## monoclinic ZrO2, N_O–La_Zr, charge +1, spin 1/2, on the O site with 3 Zr at a mean 2.09 Å, about C1 symmetry, nucleus: Zr with 7 O at 2.04 to 2.31 Å, 3.15 Å from the atom with the most spin
PBEsol on HSE06 geometries results
quadrupole coupling eQVzz/h of ⁹¹Zr: -36.6 MHz
net spin on the atom (in its Voronoi cell): 0.014 electrons